Simulation summary

[r2SCAN with half a core hole] a-InGaZnO₄ at a low density of 5.24 g/cm³, O atom (neighbours Ga at 1.83 Å (which has 4 O), Zn at 1.88 Å (3 O), Zn at 1.90 Å (3 O); 3.28 Å from the defect) at an O vacancy (charge 0; the missing O was bonded to 1 In and 2 Zn; nearest metals In at 1.7 Å, Zn at 1.7 Å, Zn at 2.9 Å, Ga at 3.1 Å and Ga at 3.3 Å), convolved with a 1 eV broadening function, energies calibrated on the observed peak of ZnO (remark: not checked against measurements; a learned potential made the glass): O K-edge absorption intensity at the top of peak 1 of 3 (as a cross section) = 1.17 Mb, maximum cross-section σ_max of O K-edge absorption peak 2 of 3 = 1.24 Mb, O K-edge absorption cross section at the 3rd of 3 peaks = 0.81 Mb
[r2SCAN with half a core hole] amorphous In-Ga oxide (In:Ga = 1:2), O atom (of a hydroxyl; neighbours Ga at 1.85 Å (which has 4 O), In at 2.35 Å (6 O), In at 2.49 Å (6 O); H at 1.013 Å; 1.01 Å from the defect) at interstitial H (charge +1; as a hydroxyl; nearest metals Ga at 2.4 Å, In at 2.8 Å, Ga at 2.8 Å, In at 3.0 Å and Ga at 3.1 Å), 1 eV broadening, energy scale calibrated to ZnO's measured peak (remark: not checked against measurements; a learned potential made the glass): O K-edge absorption intensity at the top of peak 1 of 3 (as a cross section) = 0.84 Mb, maximum cross-section σ_max of O K-edge absorption peak 2 of 3 = 0.84 Mb, O K-edge absorption cross section at the 3rd of 3 peaks = 1.48 Mb
[LAK with a full core hole on r2SCAN geometries] amorphous In-Ga-Zn oxide (In:Ga:Zn = 10:1:1), O atom (neighbours In at 2.15 Å (which has 5 O), In at 2.23 Å (5 O), In at 2.29 Å (6 O), In at 2.33 Å (5 O)), defect-free, quenched sample 6, 1 eV broadening, energy scale calibrated to ZnO's measured peak (remark: not checked against measurements; a learned potential made the glass): O K-edge absorption intensity at the top of peak 1 of 2 (as a cross section) = 1.17 Mb, maximum cross-section σ_max of O K-edge absorption peak 2 of 2 = 0.89 Mb
[r2SCAN with a full core hole] amorphous ternary oxide containing indium and gallium in a mole ratio of 1 to 5, O atom (neighbours Ga at 1.91 Å (which has 4 O), Ga at 2.00 Å (5 O), In at 2.18 Å (5 O), In at 2.33 Å (6 O)), quenched structure 5, no defects, broadening of 1 eV, energy axis shifted so the ZnO peak matches experiment (remark: not checked against measurements; a learned potential made the glass): O K-edge absorption intensity at the top of peak 1 of 4 (as a cross section) = 1.19 Mb, maximum cross-section σ_max of O K-edge absorption peak 2 of 4 = 0.93 Mb, O K-edge absorption cross section at the 3rd of 4 peaks = 1.08 Mb, σ_abs at the 4th of 4 O K-edge maxima = 0.37 Mb